Simulation summary

Calculations on interstitial diffusion of O along the (101) twin boundary of MnP-type NiSi with r2SCAN (remark: not checked against measurements; some host atoms leave their sites in the lowest form) yield an activation energy for migration along [010] of 1.49 eV, an activation energy for migration along [-101] of 1.74 eV, a migration barrier along the easiest direction, referenced to bulk of 0.93 eV and a migration barrier in the easiest direction minus the bulk's, plus the segregation energy of -1.01 eV.
Calculations on the band of the symmetric N-H stretch of hydrogen-bonded NH2 bonded to Ru and Si (one mode per cell) at the reacting site after the step Ru(chd)(CO)3 → Ru(chd)(CO)2* + CO (chd = 1,3-cyclohexadiene) on β-Si3N4(0001) functionalized with NH2 at 6.0/nm² and NH at 6.0/nm² (in-plane cell area of 1.5 nm²) with rev-vdW-DF2 (remark: such values missed their lab check in r2SCAN+rVV10; the product may have lower forms) yield a harmonic vibrational frequency of 3278 cm^-1.
Calculations on the gas-phase ligand exchange Rh(EtCp)(chd) + AlH3 → RhH(chd) + AlH2(EtCp) (chd: 1,3-cyclohexadiene) with ωB97X-D3(BJ) yield an entropy of reaction at 298 K and 1 bar of 53.5 J/(mol K) and a zero-point vibrational energy contribution to the heat of reaction of 3.8 kJ/mol.
With CCSD(T)//ωB97X-D3(BJ), we obtain for the gas-phase dissociative electron attachment e⁻ + BCl2(NHtBu) → BCl(NHtBu)⁻ + Cl (remark: not checked against measurements) an E_th (thermochemical, 0 K) of 4.36 eV.